First-principles data

Calculations on gaseous CoF2 with PBE0-D3(BJ) yield a Co-L bond length (L bound through F) of 1.731 Å, an intrinsic atomic orbital (IAO) charge of the central Co atom of 1.41 e and a q(Co) of the central atom from Bader analysis of 1.41 e.